Computed values

Formula & Symmetry & Method & Formation energy per atom [eV/atom] \\
\hline
CuPdF5 & Immm & r²SCAN & -1.57 \\
tetragonal Pd$_{3}$MnLa$_{2}$Sb$_{4}$ & P-4m2 & r²SCAN & -0.88 \\
monoclinic NiCuF$_{4}$ & Pc & r²SCAN+U & -2.05 \\
YRhAu2 & I-4m2 & r²SCAN & -0.66 \\
Cs2ZnPH & #11 & r²SCAN+rVV10 & -0.45 \\
Sr2CuIrO6 & I4/m & r²SCAN & -1.81 \\
monoclinic ZnCoY$_{4}$ & C2/c & r²SCAN & -0.12 \\
orthorhombic Ga$_{4}$CoTh & Cmcm & r²SCAN & -0.46 \\